Calculated properties

Task: estimate the HSE result for As11Si15 (P2/m).
Answer: computed energy gap 1.1 eV

Task: estimate the HSE result for Ag2O4SiZn (Pc).
Answer: computed energy gap 2.2 eV

Q: What does HSE give for Ra2YBiO6 (radium yttrium bismuth oxide) (Fm-3m)?
A: The computed energy gap is 3.6 eV.

Q: What does HSE give for F3Mg2NbO2 (P2/m)?
A: The computed energy gap is 2.2 eV.

Task: estimate the r²SCAN result for LaBiS (lanthanum bismuth sulfide) (P4/nmm).
Answer: computed energy gap 0.0 eV

Task: estimate the HSE result for As2Cu3LaMo6S6 (R-3).
Answer: computed energy gap 0.5 eV

Q: What does HSE give for In5Li5Ni3O15Zn2 (C2)?
A: The computed energy gap is 3.3 eV.

Task: estimate the DD-r²SCANH with spin-orbit coupling result for zircon-type ZrSiO4.
Answer: computed energy gap 7.7 eV
When it is measured, the band gap is 6.5 eV (body-centred tetragonal, approximate experimental value).